{"formula": "VTi₂Hf₂N₅", "sg": "I4/mmm", "case": "+2% biaxial strain in the (001) plane", "xc": "GGA-PBEsol", "density of states within about 0.2 eV of the Fermi energy [states/eV per atom]": 0.514, "E(ε) − E(0) [meV atom⁻¹]": 16.30, "mean biaxial stress (tension positive) [GPa]": 12.45}
{"formula": "MnHg", "sg": "Pm-3m", "case": "on the lattice of MnPd", "xc": "SevenNet-l3i5 (machine-learned potential)", "remark": "without LO-TO splitting", "highest Γ-point phonon frequency [cm-1]": 159}
{"formula": "Ti₂PbBaO₆", "sg": "Pmm2", "case": "+3% biaxial strain in the (100) plane, other dimensions held", "xc": "r²SCAN", "remark": "doubtful: it relaxed to a cell whose proportions differ from the given one's by over 8%", "electron band mass [m0]": 0.85}
{"formula": "NiIr₂TiSi₄", "sg": "Pm", "case": "+2.25% shear strain between [100] and [010]", "xc": "revTPSS", "density of states within about 0.2 eV of the Fermi energy [states/eV per atom]": 0.553}
{"formula": "omeiite (OsAs₂)", "sg": "Pnnm", "case": "+1% biaxial strain in the (010) plane", "xc": "GGA-PBEsol", "longest Os bond length in the first coordination shell [Å]": 2.496, "out-of-plane strain normal to (010) [%]": -0.388}
{"formula": "NiCoTe₂", "sg": "P3̄m1", "case": "at 20 GPa", "xc": "GGA-PBE", "remark": "doubtful", "a-axis length [Å]": 3.805}
{"formula": "ordered AlSb₀.₅As₀.₅", "sg": "P4̄m2", "xc": "GGA-PBEsol", "calculated energy band gap [eV]": 0.6}
{"formula": "TiSr₂GeO₆", "sg": "Fm3̄m", "xc": "MACE-MPA-0 (machine-learned potential)", "V/N [Å3/atom]": 12}